Simulation summary

r²SCAN+rVV10 predicts that the reaction [C6H6N]* + Hf(NO3)4 → NO3* + [C6H6N]Hf(NO3)3 at a full inhibitor layer of aniline (bound by aniline + OH* → C6H6N* + H2O; 4.2 per nm²), less one molecule per cell, on amorphous HfO2 with 6.7×10¹⁴ OH/cm² (1.19 nm² periodic slab model) (remark: not checked against measurements; one patch of a glass that a learned potential made) has a reaction energy including product desorption, relative to the separated reactants of 0.20 eV.
r²SCAN+rVV10 predicts that the reaction N-H* + HfCp(NMe2)3 → N-Hf(C5H5)(NMe2)2* + HNMe2 (HfCp(NMe2)3 = (cyclopentadienyl)tris(dimethylamido)hafnium) on TiN(111) fully covered by NH groups sitting where the next N atoms would be (0.93 nm² periodic slab model) has a length of the Hf-N bond created by the reaction, measured in the product of 2.08 Å.